1. BaMgIn2Ga2 (space group P-3m1): DFT (LDA) (remark: doubtful: it includes the strain energy of another functional's geometry) ΔE_mix vs. P6/mmm BaMgGa4 and P6/mmm BaMgIn4 23.17 meV per atom